Within r²SCAN+rVV10 with HSE06 band edges, the MgCu2 (110)/NaHF2 (01-12) interface (remark: this method failed a lab check: a barrier's change between two metals on one substrate) is found to have a φBn of 1.76 eV and a φBp of 7.65 eV. Within r²SCAN+rVV10 with HSE06 band edges, the Sn (100)/CeO2 (111) interface (remark: this method failed a lab check: a barrier's change between two metals on one substrate) is found to have a φBn of 0.75 eV and a φBp of 2.72 eV.